We ran r²SCAN on Zr substituting for Ti (site 3 of 3) in HfNbTi3C5 (R3m) (1 in 12) and found that its lattice parameter a is 3.148 angstrom, its lattice constant c is 38.43 angstrom, its average distance from the dopant site to its 6 nearest neighbors is 2.265 angstrom and its atomic volume change ΔΩ/Ω0 is 1.403 %.
When Ti-site vanadium (site 2 of 2) in C2 Ta1 Ti1 (#10) (1 in 6) is calculated with r²SCAN, the density of states within about 0.4 eV of the Fermi energy is 0.319 states/eV per atom.